Computed values

DFT-r2SCAN gives a Zn atom (bonded to 4 O; 2.69 Å from the defect) at an O vacancy (charge 0; the missing O was bonded to 2 In and 2 Zn; nearest metals In at 1.3 Å, In at 1.8 Å, Zn at 2.3 Å, Zn at 2.7 Å and Ga at 3.5 Å) in a-InGaZnO (In:Ga:Zn = 2:1:1) (remark: such values missed their lab check; a learned potential made the glass; includes a lasting rearrangement of the glass) a zinc-67 quadrupolar coupling C_Q of 33.4 MHz and an EFG asymmetry parameter η of 0.24.